rhombohedral Mn2SbBi (space group R-3m), in the Sc2SbBi lattice | PBEsol+SOC | magnetic moment 2.04 μB per atom